First-principles data

When the ligand transfer F* + SiCl2(CH3)2 → Cl* + SiFCl(CH3)2, which hands Cl to a top Al atom (originally bonded to 5 F) on α-AlF3(11-20) (1.39 nm² cell) is calculated with rev-vdW-DF2//r²SCAN+rVV10 (remark: r2SCAN+rVV10 missed its lab check on barriers; a more strongly bound state lies off this path), the E$_{a}$,overall (largest rise from any state to a later one, incl. desorption) is 0.80 eV.
We ran BEEF-vdW on rescaled rev-vdW-DF2 geometries on N migration toward the Si-terminated (10-12) face of NbSi$_{2}$ from below (N coverage 1.0 nm⁻², lowest-energy subsurface site (depth ≤ 2.15 Å) → lowest-energy adsorption site) (remark: not checked against measurements) and found that its overall barrier height excluding zero-point energy is 0.48 eV.
When the ligand transfer F* + Sn(acac)2 → acac* + SnF(acac), which hands acac to a top Y atom (originally bonded to 8 F) on YF$_{3}$(010) facet (periodic surface cell, 1.66 nm² in area) is calculated with ωB97M-V//r²SCAN+rVV10 (remark: r2SCAN+rVV10 missed its lab check on barriers; a lower path may exist; a more strongly bound state lies off this path), the E$_{a}$,overall (largest rise from any state to a later one, incl. desorption) is 1.37 eV.
We ran RPBE on rescaled rev-vdW-DF2 geometries on inward diffusion of O at the Ru(10-10) surface (the most weakly bound atom of an adsorbed layer of 14.4 O atoms/nm² (10 per cell), with the others left on the surface, from its most stable site on the surface to that up to 2.15 Å deep) (remark: not checked against measurements; metastable, as a structure with a displaced host atom lies lower) and found that its overall barrier height excluding zero-point energy is 0.82 eV.
When the ligand transfer F* + BBr3 → Br* + BFBr2, which hands Br to a top Sc atom (originally bonded to 5 F) on fivefold-coordinated site on ScF$_{3}$(100) (periodic surface cell, 1.62 nm² in area) is calculated with rev-vdW-DF2//r²SCAN+rVV10 (remark: r2SCAN+rVV10 missed its lab check on barriers; a higher saddle may lie on the way; a lower path may exist; a more strongly bound state lies off this path; the saddle covers only a later part of the step), the E$_{a}$,overall (largest rise from any state to a later one, incl. desorption) is 1.12 eV.
We ran BEEF-vdW on rescaled rev-vdW-DF2 geometries on outward diffusion of O at the Si-terminated ZrSi2(021) surface (axes c < a < b, the most weakly bound atom of an adsorbed layer of 4.9 O atoms/nm² (3 per cell), with the others left on the surface, from its most stable site 2.58 to 5.16 Å deep to that up to 2.58 Å deep) (remark: not checked against measurements) and found that its overall barrier height excluding zero-point energy is 0.51 eV.
We ran rev-vdW-DF2 on S migration toward the Si-terminated (110) face of Mo$_{3}$Si from below (1.5 × 10¹⁴ S atoms/cm², migration from the most favorable site 2.15–4.3 Å deep to the most favorable one no deeper than 2.15 Å) (remark: not checked against measurements; metastable, as a structure with a displaced host atom lies over 1 eV lower) and found that its overall barrier height excluding zero-point energy is 0.93 eV, its shift in activation energy due to zero-point vibrations is -0.01 eV and its pre-exp. factor (300 °C) is 5.6e+12 s⁻¹.
We ran rev-vdW-DF2 on inward diffusion of C at the TiN(100) surface (C coverage 1.4 atoms/nm², from the most stable surface site to the most stable subsurface site up to 2.15 Å deep) (remark: not checked against measurements; run without spin, though it may be magnetic) and found that its overall barrier height excluding zero-point energy is 0.34 eV, its shift in activation energy due to zero-point vibrations is 0 eV and its pre-exp. factor (300 °C) is 4.1e+12 s⁻¹.
When inward diffusion of H at the Si-terminated hexagonal MoSi2(10-11) surface (1.4 H atoms/nm², from its most stable site on the surface to that up to 2.15 Å deep) is calculated with RPBE on rescaled rev-vdW-DF2 geometries (remark: not checked against measurements), the overall barrier height excluding zero-point energy is 1.13 eV.
We ran BEEF-vdW on rescaled rev-vdW-DF2 geometries on inward diffusion of F at the Si-terminated PtSi(011) surface (axes b < a < c, the most weakly bound atom of an adsorbed layer of 5.1 F atoms/nm² (4 per cell), with the others left on the surface, from its most stable site on the surface to that up to 2.37 Å deep) (remark: not checked against measurements; the saddle leads to a state with a displaced host atom) and found that its overall barrier height excluding zero-point energy is 4.47 eV.
When the etch step *Sn + *OH + HBr(g) → *Sn-Br + H2O(g) (HBr turning OH into H2O; once the site has reacted with 1 HBr) on bare rutile SnO2(110) (1.29 nm² cell) is calculated with rev-vdW-DF2//r²SCAN+rVV10 (remark: not checked against measurements; a better way to the gas may need less; no saddle was found; sensitive to the slab's thickness), the effective activation energy E$_{a}$,eff (largest rise from any state to any subsequent state, desorption included) is 1.96 eV.
We ran RPBE on rescaled rev-vdW-DF2 geometries on outward diffusion of H at the Mo(100) surface (1.3 H atoms/nm², from its most stable site 2.15 to 4.3 Å deep to that up to 2.15 Å deep) (remark: the same calculation in rev-vdW-DF2 missed its lab check) and found that its overall barrier height excluding zero-point energy is 0.36 eV.